Simulation summary

Calculations on the neutral Zn_Mo defect in Mo2Zn9Al3 [P-3m1] (42-atom simulation cell) with DFT-PBEsol (remark: doubtful: the average over energy may be far from the value at the Fermi level itself, and can even change the other way) yield a density of electronic states g(E) within roughly 0.4 eV on either side of the Fermi level of 0.271 states/eV per atom.